DFT results

tetragonal CePdAl3 | r²SCAN | ⟨V_Bader⟩(Ce) 22.0 Å^3 | ⟨V_Bader⟩(Pd) 31.9 Å^3 | ⟨V_Bader⟩(Al) 15.2 Å^3
trigonal PdPt2Sn6 in P-3m1, No. 164 | r²SCAN | abs. cross section per particle volume (small sphere in water, 400–700 nm) 14 μm²/μm³ | abs. cross section per particle volume (small sphere in water, 700–1350 nm) 5.8 μm²/μm³
rhombohedral Na3CoMn3S8 in R-3m, No. 166 | r²SCAN | E_f -1.0 eV atom⁻¹
tetragonal Ir3Ga in I4/mmm, No. 139 | r²SCAN | elastic tensor component C11 421 GPa | elastic tensor component C12 257 GPa | elastic tensor component C13 227 GPa | elastic tensor component C33 471 GPa | elastic tensor component C44 162 GPa | elastic tensor component C66 156 GPa